First-principles data

- rhombohedral OsLi4H6 in No. 167: r²SCAN formation energy -0.5 eV/atom
- Mg3Hg2Se5 in C2: r²SCAN formation energy -1.0 eV/atom
- rhombohedral ordered ZnSe0.8S0.2 in No. 160: HSE06 formation energy -0.9 eV/atom
- monoclinic V3CaO8 in No. 12: r2SCANh formation energy -2.8 eV/atom
- trigonal Ge2As2Te5 in No. 164: r2SCAN+D4 formation energy 0.0 eV/atom
- CuGePS in R3m: r2SCANh formation energy -0.3 eV/atom
- Y3As2Te in P-3m1: r2SCAN+rVV10 formation energy -1.8 eV/atom
- Mn6Si2B in P-62m, no spin: r²SCAN formation energy 0.1 eV/atom
- cubic Os6Sr4O19 in No. 197: r²SCAN formation energy -1.8 eV/atom
- cubic CdLi2Ge in No. 225: r2SCAN+rVV10 formation energy -0.3 eV/atom
- monoclinic PdCo3O6 in No. 10: r²SCAN formation energy -1.0 eV/atom
- orthorhombic Ag3SbSe4 in No. 31: r2SCAN+rVV10 formation energy -0.1 eV/atom